{"formula": "IrPdNi2Si2", "sg": "P4mm", "xc": "r2SCAN", "electronic DOS in a window of about ±0.4 eV centered on the Fermi energy [states/eV per atom]": 0.377}
{"formula": "Ru₂Ni₅Ge₂Si₂", "sg": "P3m1", "case": "Pt_Ni center (next to 1 Ge, 3 Ni, 6 Ru and 4 Si), 1 in 15", "xc": "MS-PBEl", "electronic DOS in a window of about ±0.4 eV centered on the Fermi energy [states/eV per atom]": 0.578}
{"formula": "Ca₂Pd₃Au", "sg": "R-3m", "case": "neutral Hᵢ center, 24-atom cell", "xc": "HSEsol", "electronic DOS in a window of about ±0.4 eV centered on the Fermi energy [states/eV per atom]": 0.299}
{"formula": "Ba₃LaTe₄", "sg": "Cmmm", "xc": "r2SCAN", "electronic DOS in a window of about ±0.4 eV centered on the Fermi energy [states/eV per atom]": 0.414}
{"formula": "Ta₈Rh₂GaSn", "sg": "P422", "xc": "optPBE-vdW", "electronic DOS in a window of about ±0.4 eV centered on the Fermi energy [states/eV per atom]": 0.896}
{"formula": "Ag₁₀FeCu₅", "sg": "P4mm", "case": "middle pair", "xc": "r2SCAN", "electronic DOS in a window of about ±0.4 eV centered on the Fermi energy [states/eV per atom]": 0.395, "degree of spin polarisation around EF [%]": -31.08, "M_tot per cell [μB]": 6.032, "maximum atom-resolved spin moment [μB]": 3.140}
{"formula": "Ba₂Nb₅O₉", "sg": "P4/mmm", "case": "La_Ba center, 1 in 4", "xc": "HSE06", "electronic DOS in a window of about ±0.4 eV centered on the Fermi energy [states/eV per atom]": 0.136}
{"formula": "TaWS2Te2", "sg": "P3m1", "xc": "HSE06+D3(BJ)", "remark": "doubtful: the average over energy may be far from the value at the Fermi level itself, and can even change the other way", "electronic DOS in a window of about ±0.4 eV centered on the Fermi energy [states/eV per atom]": 0.396}
{"formula": "WAl5", "sg": "P6322", "xc": "r²SCAN+SOC", "electronic DOS in a window of about ±0.4 eV centered on the Fermi energy [states/eV per atom]": 0.183}
{"formula": "Mg₇Ga₄", "sg": "P-6m2", "case": "Si_Ga center (11-fold site), 1 in 12", "xc": "sX-LDA", "electronic DOS in a window of about ±0.4 eV centered on the Fermi energy [states/eV per atom]": 0.287}
{"formula": "Ta₆OsRu", "sg": "P4/mmm", "xc": "PBEsol", "electronic DOS in a window of about ±0.4 eV centered on the Fermi energy [states/eV per atom]": 0.538, "formation energy referenced to the P4/mmm phases of Ta₃Ru and Ta₃Os [meV atom⁻¹]": -2.274}
{"formula": "Ni (nickel)", "xc": "LDA", "electronic DOS in a window of about ±0.4 eV centered on the Fermi energy [states/eV per atom]": 1.593, "degree of spin polarisation around EF [%]": -59.93, "maximum atom-resolved spin moment [μB]": 0.619, "experiment": "ordered moment 0.6 μB (fcc, for Ni, 0 K, neutron diffraction)"}